Calculated properties

- β-Si3N4(0001) with NH2 and NH coverages of 6.0 and 6.0 nm⁻², recoil ejection of N from the surface, kick along the outward normal to the N atom, which has 3 N-Si bonds to the surface and lies 2.10 Å below the highest atom, 1.50 nm² cell at 0 K: RPBE on r²SCAN geometries (remark: not checked against measurements) energy to remove a neutral N atom to infinity without relaxation 10.81 eV
- initially clean MgO(100) in which O is replaced by 2 Cl, 5.7 per square nanometre, recoil ejection of Mg from the surface, kick along the outward normal to the Mg atom, which has 6 Mg-Cl bonds to the surface and lies 1.42 Å below the highest atom, 1.41 nm² cell at 0 K: r²SCAN+rVV10 on r²SCAN geometries (remark: not checked against measurements) energy to remove a neutral Mg atom to infinity without relaxation 9.69 eV
- (-111) surface of monoclinic HfO2, originally clean, then dosed with 0.8 HCl per nm², recoil ejection of HfCl from the surface, kick along the outward normal to the group HfCl as a whole with ligands that it shared with its neighbours, which has 6 Hf-O and 2 Cl-Hf bonds to the surface and whose Hf lies 1.82 Å below the highest atom, 1.31 nm² cell at 0 K: HSE06 on r²SCAN geometries (remark: not checked against measurements) energy cost of removing a neutral HfCl group with both fragment and surface held rigid 24.12 eV
- trigonal α-quartz SiO2 (0001), bare and siloxane-reconstructed, then loaded with HF at 0.7 per square nanometre, recoil ejection of SiF from the surface, kick along the outward normal to the group SiF as a whole, which has 3 Si-O bonds to the surface and whose Si lies 1.52 Å below the highest atom, 1.44 nm² cell at 0 K: r²SCAN (remark: not checked against measurements) energy cost of removing a neutral SiF group with both fragment and surface held rigid 15.99 eV
- clean Mo(110) surface after addition of 7.2 N/nm², recoil ejection of N from the surface, kick along the outward normal to the N atom, which has 3 N-Mo bonds to the surface and is outermost, 0.84 nm² cell at 0 K: RPBE on r²SCAN geometries (remark: the same calculation in r2SCAN missed its lab check on differences between elements' cohesive energies) energy to remove a neutral N atom to infinity without relaxation 6.20 eV
- Si0.5Ge0.5(100)-(2×1):H, one H per dimer atom, with an Cl areal density of 1.6 nm⁻² replacing H, recoil ejection of SiCl from the surface, kick along the outward normal to the group SiCl as a whole, which has 3 Si-Ge bonds to the surface and whose Si lies 1.94 Å below the highest atom, 1.22 nm² cell at 0 K: r²SCAN (remark: not checked against measurements) energy cost of removing a neutral SiCl group with both fragment and surface held rigid 5.85 eV
- bare amorphous InGaZnO4, recoil ejection of Ga from the surface, kick along the outward normal to the Ga atom, which has 4 Ga-O bonds to the surface and lies 1.28 Å below the highest atom, 1.16 nm² cell at 0 K: PBEsol on r²SCAN geometries (remark: not checked against measurements; a learned potential made the glass) energy to remove a neutral Ga atom to infinity without relaxation 12.07 eV
- unpassivated a-Al2O3, recoil ejection of O from the surface, kick along the outward normal to the O atom, which has 3 O-Al bonds to the surface and lies 0.71 Å below the highest atom, 1.11 nm² cell at 0 K: PBEsol on r²SCAN geometries (remark: not checked against measurements; a learned potential made the glass) energy to remove a neutral O atom to infinity without relaxation 9.29 eV
- Si(110), with one H on each top Si atom, then modified (added HCl: 3.2 per nm²), recoil ejection of H from the surface, kick along the outward normal to the H atom, which has 1 H-Si bond to the surface and lies 0.97 Å below the highest atom, 1.25 nm² cell at 0 K: HSE06 on r²SCAN geometries (remark: the same calculation in r2SCAN missed its lab check on differences between elements' cohesive energies) energy to remove a neutral H atom to infinity without relaxation 3.71 eV
- clean Ge(100)-p(2×2) (buckled dimers) + 3.1 HCl/nm², recoil ejection of Cl from the surface, kick along the outward normal to the Cl atom, which has 1 Cl-Ge bond to the surface and is outermost, 1.28 nm² cell at 0 K: r²SCAN+rVV10 on r²SCAN geometries (remark: the same calculation in r2SCAN missed its lab check on differences between elements' cohesive energies) energy to remove a neutral Cl atom to infinity without relaxation 3.72 eV
- clean Al(111) surface after addition of 14.5 H/nm², recoil ejection of AlH from the surface, kick along the outward normal to the group AlH as a whole, which has 3 Al-H bonds to the surface and whose Al lies 1.58 Å below the highest atom, 0.83 nm² cell at 0 K: r²SCAN+rVV10 on r²SCAN geometries (remark: the same calculation in r2SCAN missed its lab check on differences between elements' cohesive energies) energy cost of removing a neutral AlH group with both fragment and surface held rigid 5.03 eV
- fluorinated anatase TiO2(101), with 5.2 terminal F and 5.2 bridging F per nm², recoil ejection of TiF from the surface, kick along the outward normal to the group TiF as a whole with ligands that it shared with its neighbours, which has 5 Ti-O and 1 F-Ti bonds to the surface and whose Ti lies 2.80 Å below the highest atom, 1.16 nm² cell at 0 K: PBEsol on r²SCAN geometries (remark: not checked against measurements) energy cost of removing a neutral TiF group with both fragment and surface held rigid 18.68 eV
- initially clean TiN(100) with 8.4 O atoms added per nm², recoil ejection of Ti from the surface, kick along the outward normal to the Ti atom, which has 1 Ti-N and 4 Ti-O bonds to the surface and lies 0.25 Å below the highest atom, 0.71 nm² cell at 0 K: PBEsol on r²SCAN geometries (remark: not checked against measurements; the free atom's calculated spin isn't the real one's) energy to remove a neutral Ti atom to infinity without relaxation 18.89 eV